Formula, Symmetry, Case, Theory, Result
LaLiIn5, P4/mmm, -, SevenNet-0 (machine-learned potential), volume 25.6 Å³ per atom
Al4PNSb2, I-42m, -, TASK, density of states within about 0.4 eV of the Fermi level 0.065 states/eV per atom
FeCuSbAsS6, R3, -, HSE, magnetic moment 0.10 μB per atom
Pb4GaTaO8, Cmmm, at 4 GPa, GGA-PBEsol, electron effective mass 0.32 electron masses